DFT results

monoclinic Sc2SiSe5 (C2/m) | r2SCAN+rVV10 | volume per atom 25.1 Å³ per atom
monoclinic Zr2FeN (P21/m) | r2SCAN | volume per atom 15.2 Å³ per atom
Ni2SnO4 (Cmmm) | r2SCAN+U | modulus of rigidity (G) 75 GPa | elastic modulus (E) 189 GPa
tetragonal magnesium sulphide (P42/mnm) | a fit to the RPA's screening (on r2SCAN's bands) | inverse screening length 1.17 Å⁻¹